{"compound": "a-InGaZnO4 model prepared by cooling at 3 K/ps", "system": "In atom (bonded to 5 O; 3.39 Å from the defect) at an O vacancy holding one H (charge -1; as H on metal; the missing O was bonded to 3 Ga; nearest metals Ga at 1.9 Å, Ga at 2.4 Å, Ga at 2.5 Å, Ga at 2.7 Å and Zn at 3.4 Å)", "method": "HSE06 on r2SCAN geometries", "remark": "such values missed their lab check, which had only other elements; a learned potential made the glass; it may ionize in a larger cell; metals trap two of the electrons, and in HSE06 such forms are almost never as stable as charge +1", "quadrupole coupling C_Q of ¹¹⁵In [MHz]": -382}